Task: estimate the CCSD(T)//ωB97X-D3(BJ) result for gaseous WCl(NH2) (name: amidochlorotungsten) (remark: not checked against measurements; a ground state's spin is unsure).
Answer: ionisation energy (vertical) 7.83 eV, adiabatic ionisation energy 7.32 eV, vertical electron affinity 1.17 eV and AEA 1.35 eV

Q: What does ωB97M-V//ωB97X-D3(BJ) give for gaseous Sn(nBu)Cl2 (name: butyldichlorotin) (remark: not checked against measurements)?
A: The ionisation energy (vertical) is 8.41 eV, the adiabatic ionisation energy is 7.27 eV, the vertical electron affinity is 2.36 eV, the AEA is 3.10 eV and the anion vertical electron detachment energy (VEDE) is 3.50 eV.

Q: What does CCSD(T)//ωB97X-D3(BJ) give for gaseous AlMe2I (name: iododimethylaluminium)?
A: The ionisation energy (vertical) is 9.47 eV and the adiabatic ionisation energy is 9.10 eV.

Q: What does ωB97M-V//ωB97X-D3(BJ) give for gaseous Mo(OH)2 (name: dihydroxomolybdenum) (remark: not checked against measurements)?
A: The ionisation energy (vertical) is 7.82 eV, the adiabatic ionisation energy is 7.06 eV, the vertical electron affinity is 0.69 eV, the AEA is 0.84 eV and the anion vertical electron detachment energy (VEDE) is 0.94 eV.

Task: estimate the B2GP-PLYP-D3(BJ)//ωB97X-D3(BJ) result for gaseous GeCl2(thf) (name: dichloro(tetrahydrofuran)germanium) (remark: not checked against measurements).
Answer: ionisation energy (vertical) 9.12 eV, adiabatic ionisation energy 8.35 eV, EA (adiabatic, anion made up of loosely associated fragments) 0.90 eV and vertical electron detachment energy of the weakly bound anionic fragment complex 1.87 eV

Q: What does ωB97M-V//ωB97X-D3(BJ) give for gaseous Si(iPr)Cl3 (name: trichloro(isopropyl)silane) (remark: not checked against measurements)?
A: The ionisation energy (vertical) is 10.71 eV, the adiabatic ionisation energy is 9.72 eV and the anion vertical electron detachment energy (VEDE) is 2.38 eV.

Task: estimate the ωB97M-V//ωB97X-D3(BJ) result for gaseous AsCl2 (name: arsenic dichloride) (remark: not checked against measurements).
Answer: ionisation energy (vertical) 8.75 eV, adiabatic ionisation energy 8.61 eV and vertical electron affinity 1.53 eV

Task: estimate the ωB97M-V//ωB97X-D3(BJ) result for gaseous Al(acac)3 (name: tris(acetylacetonato)aluminium) (remark: not checked against measurements).
Answer: ionisation energy (vertical) 8.14 eV, adiabatic ionisation energy 7.56 eV, AEA 0.01 eV and anion vertical electron detachment energy (VEDE) 0.41 eV

Q: What does r²SCAN-D4//ωB97X-D3(BJ) give for gaseous Hf(SH)4 (name: tetrakis(sulfanyl)hafnium) (remark: not checked against measurements)?
A: The ionisation energy (vertical) is 9.23 eV, the adiabatic ionisation energy is 8.96 eV, the vertical electron affinity is 0.64 eV, the AEA is 1.22 eV and the anion vertical electron detachment energy (VEDE) is 1.65 eV.

Task: estimate the PBE0-D3(BJ)//ωB97X-D3(BJ) result for gaseous SiH(SH) (name: hydrido(sulfanyl)silicon) (remark: not checked against measurements).
Answer: ionisation energy (vertical) 9.06 eV, adiabatic ionisation energy 8.69 eV, vertical electron affinity 0.73 eV, AEA 0.92 eV and anion vertical electron detachment energy (VEDE) 1.00 eV

Task: estimate the B2GP-PLYP-D3(BJ)//ωB97X-D3(BJ) result for gaseous GeCl(NMe2) (name: chloro(dimethylamido)germanium) (remark: not checked against measurements).
Answer: ionisation energy (vertical) 9.02 eV, adiabatic ionisation energy 8.41 eV, vertical electron affinity 0.07 eV, AEA 0.50 eV and anion vertical electron detachment energy (VEDE) 1.33 eV

Q: What does ωB97M-V//ωB97X-D3(BJ) give for gaseous MoO(NH2)2 (name: diamidooxomolybdenum) (remark: not checked against measurements; a ground state's spin is unsure)?
A: The ionisation energy (vertical) is 7.18 eV, the adiabatic ionisation energy is 7.13 eV, the vertical electron affinity is 0.06 eV and the AEA is 0.91 eV.

Task: estimate the B2GP-PLYP-D3(BJ)//ωB97X-D3(BJ) result for gaseous AgCl(NH3) (name: amminechlorosilver) (remark: not checked against measurements).
Answer: ionisation energy (vertical) 9.17 eV, adiabatic ionisation energy 9.14 eV, vertical electron affinity 0.41 eV, EA (adiabatic, anion made up of loosely associated fragments) 0.47 eV and vertical electron detachment energy of the weakly bound anionic fragment complex 1.84 eV

Q: What does CCSD(T)//ωB97X-D3(BJ) give for gaseous (CH2SiH3)2 (name: 1,4-disilabutane)?
A: The ionisation energy (vertical) is 10.20 eV and the adiabatic ionisation energy is 9.20 eV.

Q: What does PBE0-D3(BJ)//ωB97X-D3(BJ) give for gaseous HfMe4 (name: tetramethylhafnium) (remark: not checked against measurements)?
A: The ionisation energy (vertical) is 9.20 eV and the adiabatic ionisation energy is 8.59 eV.

Q: What does ωB97M-V//ωB97X-D3(BJ) give for gaseous AlCl2(OPh) (name: dichloro(phenoxo)aluminium) (remark: not checked against measurements)?
A: The ionisation energy (vertical) is 8.65 eV, the adiabatic ionisation energy is 8.26 eV, the AEA is 1.15 eV and the anion vertical electron detachment energy (VEDE) is 2.59 eV.

Task: estimate the CCSD(T)//ωB97X-D3(BJ) result for gaseous InMe2F (name: fluorodimethylindium) (remark: not checked against measurements).
Answer: ionisation energy (vertical) 10.04 eV, adiabatic ionisation energy 9.15 eV, AEA 0.66 eV and anion vertical electron detachment energy (VEDE) 1.52 eV

Q: What does B2GP-PLYP-D3(BJ)//ωB97X-D3(BJ) give for gaseous SiF4(NHMe2) (name: (dimethylamine)tetrafluorosilicon) (remark: not checked against measurements)?
A: The ionisation energy (vertical) is 11.77 eV and the adiabatic ionisation energy (cation relaxes to weakly associated fragments) is 8.45 eV.

Task: estimate the PBE0-D3(BJ)//ωB97X-D3(BJ) result for gaseous AlOI (name: iodooxoaluminium) (remark: not checked against measurements).
Answer: ionisation energy (vertical) 9.65 eV, adiabatic ionisation energy 9.41 eV, vertical electron affinity 1.05 eV, AEA 1.92 eV and anion vertical electron detachment energy (VEDE) 2.68 eV

Task: estimate the PBE0-D3(BJ)//ωB97X-D3(BJ) result for gaseous Ni(O)H (name: hydridooxonickel) (remark: not checked against measurements; a ground state's spin is unsure).
Answer: ionisation energy (vertical) 10.73 eV, ionization energy (adiabatic, cation rearranged) 6.44 eV, vertical electron affinity 2.48 eV and AEA 2.59 eV

Q: What does B2GP-PLYP-D3(BJ)//ωB97X-D3(BJ) give for gaseous HfCl2(NMe2) (name: dichloro(dimethylamido)hafnium) (remark: not checked against measurements)?
A: The ionisation energy (vertical) is 6.93 eV, the adiabatic ionisation energy is 6.76 eV, the vertical electron affinity is 0.80 eV, the AEA is 0.84 eV and the anion vertical electron detachment energy (VEDE) is 1.00 eV.

Q: What does B2GP-PLYP-D3(BJ)//ωB97X-D3(BJ) give for gaseous C6H5I (name: iodobenzene)?
A: The ionisation energy (vertical) is 8.68 eV and the adiabatic ionisation energy is 8.61 eV.

Q: What does CCSD(T)//ωB97X-D3(BJ) give for gaseous ZnEtI (name: ethyliodozinc)?
A: The ionisation energy (vertical) is 9.49 eV.

Q: What does r²SCAN-D4//ωB97X-D3(BJ) give for gaseous OsMe4 (name: tetramethylosmium) (remark: not checked against measurements)?
A: The ionisation energy (vertical) is 7.03 eV, the adiabatic ionisation energy is 6.94 eV, the AEA is 0.07 eV and the anion vertical electron detachment energy (VEDE) is 1.17 eV.